DFT results

compound  space group  functional  remark  result
Al4PAs3  R3m, rhombohedral  LDA  without LO-TO splitting  highest optical phonon frequency at Γ 440 cm⁻¹
Eu3Fe6Ga2  Im-3m, cubic  PBE+U  -  formation energy per atom 0.09 eV per atom
Al3As2Sb  Imm2  PET-MAD-S 1.6 (machine-learned potential)  without LO-TO splitting  highest optical phonon frequency at Γ 349 cm⁻¹
thulium orthovanadate  I41/amd, tetragonal  r2SCAN  -  maximum site-projected spin moment 1.912 μB